DFT results

With r2SCAN, we obtain for cubic LiTiIrSi (space group #216) a volume of 13.2 A^3/atom.
Calculations on sulvanite-type copper vanadium telluride with r2SCAN yield a G$_{VRH}$ of 20.81 GPa, a Young's modulus (Voigt–Reuss–Hill average) of 51.65 GPa, a second-order elastic constant C$_{11}$ of 60.37 GPa, a second-order elastic constant C$_{12}$ of 19.67 GPa and a second-order elastic constant C$_{44}$ of 21.12 GPa.
With SevenNet-l3i5+D3(BJ) (machine-learned potential), we obtain for InGaS2 (space group R3m) (-1% biaxial strain in the (0001) plane) a volume of 23.7 A^3/atom.
With PET-OMAD-S (machine-learned potential), we obtain for Cd5SSeTe3 (space group #160) a volume of 31.0 A^3/atom.